Simulation summary

We ran HSE06 on r²SCAN geometries on SnO2 (P42/mnm) with Ta on 6.25% of the Sn sites (1.7×10²¹ cm⁻³) (periodic array of neutral dopants, at the undoped r2SCAN lattice, no spin-orbit coupling) (remark: this method missed its lab check) and found that its optical effective mass of the electrons is 0.503 m_e and its unscreened plasma energy is 2.17 eV.

We ran TASK on r²SCAN geometries on Si-site-doped SiGe (F-43m) with 7.3×10²⁰ Bi atoms per cm³ (3.12% of that sublattice) (ordered alloy, neutral dopants in a periodic supercell, undoped r2SCAN lattice parameters, without SOC) (remark: the same calculation in HSE06 missed its lab check; the band is ill-defined at some k-points; the mass is rough, as the band is strongly mixed) and found that its optical effective mass of the electrons is 0.385 m_e and its unscreened plasma energy is 1.62 eV.

We ran HSE06 on r²SCAN geometries on InGaZnO4 (R3m) with Y on 25% of the Zn sites (3.1×10²¹ cm⁻³) (crystal with Ga and Zn in separate layers, periodic array of neutral dopants, at the undoped r2SCAN lattice, no spin-orbit coupling) (remark: this method missed its lab check) and found that its optical effective mass of the electrons is 0.613 m_e and its unscreened plasma energy is 2.63 eV.

When In-site-doped InAs (F-43m) with 6.6×10²⁰ Si atoms per cm³ (3.7% of that sublattice) (non-SOC calculation, ordered array of charge-neutral dopants, undoped r2SCAN+rVV10 cell parameters) is calculated with TASK on r²SCAN geometries (remark: the same calculation in HSE06 missed its lab check; the sampled k-points may miss some valleys), the optical effective mass of the electrons is 0.284 m_e and the unscreened plasma energy is 1.79 eV.

When bulk SnO2 (P42/mnm) in which H substitutes for 3.12 mol% of the O (dopant density 1.7×10²¹ cm⁻³) (neutral dopants arranged periodically, fixed undoped r2SCAN cell, without spin-orbit interaction) is calculated with LAK on r²SCAN geometries (remark: the same calculation in HSE06 missed its lab check; the mass is rough, as the band is strongly mixed), the optical effective mass of the electrons is 0.640 m_e and the unscreened plasma energy is 1.93 eV.

When zinc-blende SiC (3C, F-43m) containing 7.6×10²⁰ Te atoms/cm³ in place of 1.56% of the C atoms (neutral dopants arranged periodically, fixed undoped r2SCAN cell, without spin-orbit interaction) is calculated with TASK on r²SCAN geometries (remark: the same calculation in HSE06 missed its lab check), the optical effective mass of the electrons is 0.348 m_e and the unscreened plasma energy is 2.45 eV.

We ran LAK on r²SCAN geometries on SnO2 (space group P42/mnm) with 3.12% of the Sn atoms replaced by Ta (8.6×10²⁰ cm⁻³) (neutral dopants arranged periodically, fixed undoped r2SCAN cell, without spin-orbit interaction) (remark: the same calculation in HSE06 missed its lab check) and found that its optical effective mass of the electrons is 0.393 m_e and its unscreened plasma energy is 1.74 eV.

We ran LAK on r²SCAN geometries on In2O3 (Ia-3) doped with antimony to 9.5×10²⁰ cm⁻³ (3.12% of the indium sites) (ordered neutral dopants, site CN = 6 (O neighbors), undoped-host lattice (r2SCAN), site sym. -3, w/o SOC) (remark: the same calculation in HSE06 missed its lab check; another form is close in energy, and other methods may prefer it) and found that its optical effective mass of the electrons is 0.465 m_e and its unscreened plasma energy is 2.38 eV.

When As-site-doped InAs (F-43m) with 6.6×10²⁰ S atoms per cm³ (3.7% of that sublattice) (non-SOC calculation, ordered array of charge-neutral dopants, undoped r2SCAN+rVV10 cell parameters) is calculated with DFT (r2SCAN) (remark: the same calculation in HSE06 missed its lab check; the sampled k-points may miss some valleys), the optical effective mass of the electrons is 0.246 m_e and the unscreened plasma energy is 1.92 eV.

When GaN:Sn (P63mc, [Sn] = 2.7×10²¹ cm⁻³, 6.25% of Ga sites) (neutral dopants arranged periodically, fixed undoped r2SCAN cell, without spin-orbit interaction) is calculated with HSE06 on r²SCAN geometries (remark: this method missed its lab check), the optical effective mass of the electrons is 0.667 m_e and the unscreened plasma energy is 2.38 eV.

When Sb-substituted 4H-SiC (P63mc, 6.25% of Si atoms replaced, dopant density 3.0×10²¹ cm⁻³) (neutral dopant in a periodic supercell, quasi-cubic site with 4 C neighbors, undoped r2SCAN lattice parameters, 3m site symmetry, without SOC) is calculated with DFT (r2SCAN) (remark: the same calculation in HSE06 missed its lab check; another form is close in energy, and other methods may prefer it), the optical effective mass of the electrons is 0.521 m_e and the unscreened plasma energy is 2.83 eV.

When Te-doped 3C-SiC (F-43m) with 6.25% of the C sites substituted (3.0×10²¹ cm⁻³) (neutral dopants arranged periodically, fixed undoped r2SCAN cell, without spin-orbit interaction) is calculated with LAK on r²SCAN geometries (remark: the same calculation in HSE06 missed its lab check; the mass is rough, as the band is strongly mixed), the optical effective mass of the electrons is 0.453 m_e and the unscreened plasma energy is 4.29 eV.

We ran TASK on r²SCAN geometries on 4H-SiC:Sb (P63mc, 1.56% of C sites, [Sb] = 7.6×10²⁰ cm⁻³) (r2SCAN cell dimensions of the dopant-free crystal, periodic neutral dopants, h site 4-fold coordinated by Si, local point group 3m, spin-orbit effects excluded) (remark: the same calculation in HSE06 missed its lab check; another form is close in energy, and other methods may prefer it) and found that its optical effective mass of the electrons is 0.408 m_e and its unscreened plasma energy is 1.60 eV.

When GaN:Si (P63mc, [Si] = 2.7×10²¹ cm⁻³, 6.25% of Ga sites) (neutral dopants arranged periodically, fixed undoped r2SCAN cell, without spin-orbit interaction) is calculated with DFT (r2SCAN) (remark: the same calculation in HSE06 missed its lab check), the optical effective mass of the electrons is 0.656 m_e and the unscreened plasma energy is 2.40 eV.

When Sn-doped β-Ga2O3 (C2/m, 4.17% of Ga sites substituted, 1.6×10²¹ cm⁻³) (ordered neutral dopants, site CN = 6 (O neighbors), undoped-host lattice (r2SCAN), site sym. m, w/o SOC) is calculated with TASK on r²SCAN geometries (remark: the same calculation in HSE06 missed its lab check), the optical effective mass of the electrons is 0.499 m_e and the unscreened plasma energy is 2.09 eV.

When 2H-MoSe2 (P63/mmc) substitutionally doped with bromine to 5.0×10²⁰ cm⁻³ (1.56% of the selenium sites) (layered bulk, neutral dopants in a periodic supercell, undoped r2SCAN+rVV10 lattice parameters, without SOC) is calculated with LAK on r²SCAN+rVV10 geometries (remark: the same calculation in HSE06 missed its lab check; the mass is rough, as the band is strongly mixed; the sampled k-points may miss some valleys), the optical effective mass of the electrons is 0.750 m_e and the unscreened plasma energy is 0.963 eV.